- monoclinic HfO2(010) sandwiched between Pt(111) electrodes, Hf atom (bonded to 6 O at 2.01 to 2.23 Å and 1 Pt at 3.43 Å; 2.2 Å from the defect's centre; 2.6 Å into the monoclinic HfO2(010) from the electrode's outer plane) at an O vacancy (4.1 Å into the monoclinic HfO2(010) from the electrode's outer plane) in a stack: LAK ΔSCF on r2SCAN geometries (remark: atoms' shifts narrowly missed their lab check; one small model of the interface; atoms move off their sites; the defect has rebonded away from its first site; the frozen core made Hf's shifts 21% too large in test molecules) Hf 4f core-level shift (CLS) referenced to the same atom in the defect-free cell 0.30 eV
- monoclinic HfO2(010) sandwiched between Mo(110) electrodes with 5.6 additional O atoms/nm², Hf atom (bonded to 5 O at 1.99 to 2.41 Å and 1 Mo at 3.44 Å; 2.0 Å from the defect's centre; 2.6 Å into the monoclinic HfO2(010) from the electrode's outer plane) at an O vacancy (1.7 Å into the monoclinic HfO2(010) from the electrode's outer plane) in a stack: PBEsol ΔSCF on r2SCAN geometries (remark: atoms' shifts narrowly missed their lab check; one small model of the interface; a final state screened by an electron from the metal, up to 1 eV under the poorly screened one; the shift's zero is unsure by a few tenths of an eV; the frozen core made Hf's shifts 21% too large in test molecules) ΔE_B(Hf 4f) with respect to the mean E_B 3 to 5.5 Å from the metal in monoclinic HfO2(010) without the defect -0.70 eV, initial-state binding-energy shift ΔE_init of Hf 4f w.r.t. the site average in pristine m-HfO2(010) at a distance of 3 to 5.5 Å from the metal 0.01 eV, final-state contribution to the Hf 4f core-level shift relative to the average line 3 to 5.5 Å from the metal in defect-free monoclinic HfO2(010) -0.71 eV
- orthorhombic Hf0.5Zr0.5O2(100) on amorphous SiO2, Hf atom (bonded to 6 O at 1.93 to 2.57 Å; 4.6 Å from the defect's centre; 1.4 Å into the orthorhombic Hf0.5Zr0.5O2 from the interface) at an O vacancy with added H (charge +3; 1.4 Å into the amorphous SiO2 from the interface) in a stack: r2SCAN ΔSCF on HSE06 geometries (remark: atoms' shifts narrowly missed their lab check; one small model of the interface; the alloy is an ordered stand-in; includes a wider rearrangement of the stack; atoms move off their sites; the passivant doesn't stay bonded at the defect; the frozen core made Hf's shifts 21% too large in test molecules) Hf 4f core-level shift (CLS) referenced to the same atom in the defect-free cell 0.45 eV
- amorphous HfO2 on an amorphous InGa3Zn2O8 substrate, Hf atom (bonded to 6 O at 2.04 to 2.24 Å; 3.4 Å from the defect's centre; at the interface) at an O vacancy with added N (charge +3; spin moment 2 μB; 0.1 Å into the amorphous HfO2 from the interface) in a stack: PBEsol ΔSCF on HSE06 geometries (remark: atoms' shifts narrowly missed their lab check; one small model of the interface; the mean of any spin-split line; includes a wider rearrangement of the stack; atoms move off their sites; the frozen core made Hf's shifts 21% too large in test molecules) Hf 4f core-level shift (CLS) referenced to the same atom in the defect-free cell 0.72 eV
- HfO2/SiO2 on a (001)-oriented silicon substrate, Hf atom (bonded to 7 O at 2.07 to 2.30 Å; 4.0 Å into the amorphous HfO2 from the SiO2/HfO2 interface nearest the channel's upper face) in a stack: r2SCAN ΔSCF on HSE06 geometries (remark: atoms' shifts narrowly missed their lab check; one small model of the interface; a final state kept from drawing electrons into an empty level; the frozen core made Hf's shifts 21% too large in test molecules) Hf 4f chemical shift from the average binding energy in the bulk-like region of the amorphous HfO2 0.07 eV
- α-Al2O3, Hf_Al-Si_Al associate, charge -2, atom: Hf with 6 O at 1.98 to 2.24 Å, part of the defect: PBEsol ΔSCF on r2SCAN geometries (remark: such values missed their lab check, which had only other elements; the frozen core may make Hf's shifts 10 to 20% too large; less sure, as charge may have moved towards the hole) Hf 4f core-level binding energy shift relative to substitutional Hf on the Al site in charge state +1 -2.83 eV
- Hf0.5Zr0.5O2/SiO2 on a (001)-oriented silicon substrate, Hf atom (bonded to 1 H at 1.82 Å and 5 O at 1.95 to 2.69 Å; bonded to the added H; 2.6 Å into the amorphous Hf0.5Zr0.5O2 from the SiO2/Hf0.5Zr0.5O2 interface nearest the channel's lower face) at interstitial H (charge -1; 1.6 Å into the amorphous Hf0.5Zr0.5O2 from the SiO2/Hf0.5Zr0.5O2 interface nearest the channel's lower face) in a stack: HSE06 ΔSCF (remark: atoms' shifts narrowly missed their lab check; one small model of the interface; includes a wider rearrangement of the stack; a final state kept from drawing electrons into an empty level; the frozen core made Hf's shifts 21% too large in test molecules) Hf 4f binding energy shift relative to the average inside the defect-free amorphous Hf0.5Zr0.5O2 -0.67 eV
- hexagonal La2O3 (P-3m1), Hf on La's site next to Y on La's site, charge +1, on the O site with 4 La at 2.37 to 2.45 Å, atom: Hf with 6 O at 2.10 to 2.17 Å, part of the defect: HSE06 ΔSCF on r2SCAN geometries (remark: such values missed their lab check, which had only other elements; the frozen core may make Hf's shifts 10 to 20% too large) Hf 4f core-level binding energy shift relative to substitutional Hf on the La site in charge state +1 -0.04 eV
- monoclinic HfO2 (P21/c), S_O-Sc_Hf associate, charge -1, on the O site with 3 Hf at 2.04 to 2.14 Å, atom: Hf with 6 O at 2.10 to 2.20 Å and 1 S at 2.37 Å, 2.4 Å from the defect: r2SCAN ΔSCF (remark: such values missed their lab check, which had only other elements; the frozen core may make Hf's shifts 10 to 20% too large) Hf 4f XPS chemical shift relative to the defect-free host -0.45 eV, initial-state Hf 4f binding-energy shift with respect to the pristine crystal -0.27 eV, ΔE_B(Hf 4f) due to final-state effects (vs. the pristine host) -0.18 eV
- slab of orthorhombic Hf0.5Zr0.5O2 between the (001) faces of two tungsten electrodes, Hf atom (bonded to 4 O at 2.08 to 2.29 Å and 2 W at 3.04 to 3.12 Å; 2.2 Å from the defect's centre; 2.4 Å into the orthorhombic Hf0.5Zr0.5O2 from the electrode's outer plane that the polarization points towards) at an O vacancy (2.0 Å into the orthorhombic Hf0.5Zr0.5O2 from the electrode's outer plane that the polarization points towards) in a stack: LAK ΔSCF on r2SCAN geometries (remark: atoms' shifts narrowly missed their lab check; one small model of the interface; without the defect, a final state screened by an electron from the metal, up to 1 eV under the poorly screened one; a final state screened by an electron from the metal, up to 1 eV under the poorly screened one; the frozen core made Hf's shifts 21% too large in test molecules) Hf 4f core-level shift (CLS) referenced to the same atom in the defect-free cell -0.53 eV
- amorphous HfO2 on an amorphous In3GaZn2O8 substrate, Hf atom (bonded to 6 O at 2.04 to 2.20 Å; 2.4 Å from the defect's centre; 1.3 Å into the amorphous HfO2 from the interface) at an O vacancy (charge 0; 0.7 Å into the amorphous In3GaZn2O8 from the interface) in a stack: HSE06 ΔSCF (remark: atoms' shifts narrowly missed their lab check; one small model of the interface; the frozen core made Hf's shifts 21% too large in test molecules) Hf 4f core-level shift (CLS) referenced to the same atom in the defect-free cell -0.08 eV
- m-HfO2(001) on a-SiO2, Hf atom (bonded to 6 O at 2.00 to 2.25 Å; 2.3 Å from the defect's centre; 4.0 Å into the monoclinic HfO2 from the interface) at an O vacancy (charge +2; 5.9 Å into the monoclinic HfO2 from the interface) in a stack: PBEsol ΔSCF on HSE06 geometries (remark: atoms' shifts narrowly missed their lab check; one small model of the interface; the frozen core made Hf's shifts 21% too large in test molecules) Hf 4f core-level shift (CLS) referenced to the same atom in the defect-free cell 0.48 eV, initial-state contribution to the Hf 4f core-level shift relative to the same atom without the defect 0.47 eV, core-hole screening contribution to the Hf 4f shift with respect to the same atom in the absence of the defect 0.01 eV
- beta-Si3N4, Hf_Si-Hf_Si associate, charge -2, atom: Hf with 5 N at 1.99 to 2.90 Å, part of the defect: r2SCAN ΔSCF (remark: such values missed their lab check, which had only other elements; the frozen core may make Hf's shifts 10 to 20% too large) Hf 4f core-level binding energy shift relative to substitutional Hf on the Si site in charge state 0 -2.07 eV, Hf 4f BE shift due to initial-state effects, relative to the Hf-on-Si defect at q = 0 -1.82 eV, Hf 4f XPS shift due to final-state effects (referenced to hafnium substituting for silicon in the 0 charge state) -0.25 eV
- HfO2 on Ge(001), Hf atom (bonded to 7 O at 1.97 to 2.82 Å and 1 Cl at 3.03 Å; bonded to the added Cl; 2.0 Å into the amorphous HfO2 from the interface) at a Ge dangling bond (backed by three Ge) with added Cl (charge 0; 0.2 Å into the amorphous HfO2 from the interface) in a stack: r2SCAN ΔSCF on HSE06 geometries (remark: atoms' shifts narrowly missed their lab check; one small model of the interface; includes a wider rearrangement of the stack; the frozen core made Hf's shifts 21% too large in test molecules) Hf 4f core-level shift (CLS) referenced to the same atom in the defect-free cell 0.12 eV
- HfO2 on (0001) GaN, Hf atom (bonded to 4 O at 2.04 to 2.15 Å and 2 N at 2.37 to 2.41 Å; 3.1 Å from the defect's centre; 0.9 Å into the amorphous HfO2 from the interface at the N face (000-1) of GaN) at an N dangling bond (backed by three Ga) (charge 0; spin moment 1 μB; 1.2 Å into the GaN from the interface at the N face (000-1) of GaN) in a stack: HSE06 ΔSCF (remark: atoms' shifts narrowly missed their lab check; one small model of the interface; the mean of any spin-split line; the frozen core made Hf's shifts 21% too large in test molecules) Hf 4f binding energy shift relative to the average inside the defect-free amorphous HfO2 0.17 eV
- single-layer WS2 with an amorphous HfO2 overlayer, Hf atom (bonded to 6 O at 1.93 to 2.41 Å; 2.5 Å from the defect's centre; 6.1 Å into the amorphous HfO2 from the interface) at an O vacancy (charge +2; 4.2 Å into the amorphous HfO2 from the interface) in a stack: PBEsol ΔSCF on HSE06+D3(BJ) geometries (remark: atoms' shifts narrowly missed their lab check; one small model of the interface; the frozen core made Hf's shifts 21% too large in test molecules) Hf 4f core-level shift (CLS) referenced to the same atom in the defect-free cell 0.68 eV, initial-state contribution to the Hf 4f core-level shift relative to the same atom without the defect 0.73 eV, core-hole screening contribution to the Hf 4f shift with respect to the same atom in the absence of the defect -0.05 eV
- monoclinic ZrO2 (P21/c), F_O-Hf_Zr associate, charge +1, on the O site with 3 Zr at 2.05 to 2.16 Å, atom: Hf with 6 O at 2.04 to 2.22 Å and 1 F at 2.15 Å, part of the defect: HSE06 ΔSCF on r2SCAN geometries (remark: such values missed their lab check, which had only other elements; the frozen core may make Hf's shifts 10 to 20% too large) Hf 4f core-level binding energy shift relative to substitutional Hf on the Zr site in charge state 0 0.41 eV
- TiN(001)/m-HfO2(010)/TiN(001) (+7.5 O/nm²), Hf atom (bonded to 6 O at 2.02 to 2.19 Å; 2.0 Å from the defect's centre; 3.4 Å into the monoclinic HfO2(010) from the electrode's outer plane) at an O vacancy (4.1 Å into the monoclinic HfO2(010) from the electrode's outer plane) in a stack: LAK ΔSCF on r2SCAN geometries (remark: atoms' shifts narrowly missed their lab check; one small model of the interface; includes a wider rearrangement of the stack; atoms move off their sites; the defect has rebonded away from its first site; a lower structure may be missing; the shift's zero is unsure by a few tenths of an eV; the frozen core made Hf's shifts 21% too large in test molecules) ΔE_B(Hf 4f) with respect to the mean E_B 3 to 5.5 Å from the metal in monoclinic HfO2(010) without the defect 0.17 eV
- amorphous HfO2 on an amorphous InGaZnO4 substrate, Hf atom (bonded to 6 O at 2.02 to 2.35 Å; bonded to the added O; 0.5 Å into the amorphous HfO2 from the interface) at interstitial O (charge 0; 0.5 Å into the amorphous HfO2 from the interface) in a stack: PBEsol ΔSCF on HSE06 geometries (remark: atoms' shifts narrowly missed their lab check; one small model of the interface; the frozen core made Hf's shifts 21% too large in test molecules) Hf 4f core-level shift (CLS) referenced to the same atom in the defect-free cell -0.12 eV, initial-state contribution to the Hf 4f core-level shift relative to the same atom without the defect -0.11 eV, core-hole screening contribution to the Hf 4f shift with respect to the same atom in the absence of the defect -0.01 eV
- Si(001) with an overlayer of HfO2, Hf atom (bonded to 5 O at 1.99 to 2.24 Å; 2.1 Å from the defect's centre; 3.0 Å into the amorphous HfO2 from the interface) at an O vacancy (charge 0; 3.2 Å into the amorphous HfO2 from the interface) in a stack: HSE06 ΔSCF (remark: atoms' shifts narrowly missed their lab check; one small model of the interface; the frozen core made Hf's shifts 21% too large in test molecules) Hf 4f binding energy shift relative to the average inside the defect-free amorphous HfO2 -0.65 eV
- amorphous HfO2 on an amorphous InGaZn4O7 substrate, Hf atom (bonded to 5 O at 1.96 to 2.32 Å and 1 N at 2.31 Å; bonded to the added N; 0.5 Å into the amorphous HfO2 from the interface) at an O vacancy with added N (charge +2; spin moment 1 μB; 0.6 Å into the amorphous HfO2 from the interface) in a stack: PBEsol ΔSCF on HSE06 geometries (remark: atoms' shifts narrowly missed their lab check; one small model of the interface; the mean of any spin-split line; includes a wider rearrangement of the stack; the frozen core made Hf's shifts 21% too large in test molecules) Hf 4f core-level shift (CLS) referenced to the same atom in the defect-free cell -0.15 eV
- HfZrO4 (Pc), F on O's site next to La on Zr's site, polar orthorhombic phase, Hf and Zr in alternate (001) planes, charge 0, on the O site with 2 Zr at 2.04 to 2.16 Å and 1 Hf at 2.13 Å, atom: Hf with 6 O at 2.04 to 2.29 Å and 1 F at 2.11 Å, 2.1 Å from the defect: PBEsol ΔSCF on r2SCAN geometries (remark: such values missed their lab check, which had only other elements; the frozen core may make Hf's shifts 10 to 20% too large) Hf 4f XPS chemical shift relative to the defect-free host 0.13 eV
- amorphous HfO2 on an amorphous Al2O3 substrate, Hf atom (bonded to 6 O at 1.95 to 2.29 Å; 2.4 Å from the defect's centre; 3.5 Å into the amorphous HfO2 from the interface) at an O vacancy (charge +2; 5.1 Å into the amorphous HfO2 from the interface) in a stack: PBEsol ΔSCF on HSE06 geometries (remark: atoms' shifts narrowly missed their lab check; one small model of the interface; includes a wider rearrangement of the stack; the frozen core made Hf's shifts 21% too large in test molecules) Hf 4f binding energy shift relative to the average inside the defect-free amorphous HfO2 0.44 eV, ΔE_init(Hf 4f) relative to the mean binding energy inside defect-free a-HfO2 0.43 eV, final-state relaxation component of the hafnium 4f photoemission shift from the average line inside the amorphous HfO2 before the defect is introduced 0.01 eV